{"formula": "Pb3ZrTiRuO9", "sg": "Amm2", "case": "+2.4% biaxial strain in the (100) plane", "xc": "TASK", "computed E_gap [eV]": 0.00}
{"formula": "MnCrF6", "sg": "R-3, no. 148", "xc": "r2SCAN", "remark": "doubtful", "computed E_gap [eV]": 0.00}